First-principles data

Compound & Case & Theory & Remark & Surface energy γ (mean of both faces) [J/m²] & E − E_bulk(wurtzite, P63mc) [meV per cation] & Magnitude of the vacuum-level offset between the two faces [eV] \\
\hline
a free-standing (10-10) film of 8 cation layers cut from wurtzite (P63mc) AlN & bare & r²SCAN on r²SCAN+rVV10 geometries & not checked against measurements & 2.45 & 294.3 & 0.00 \\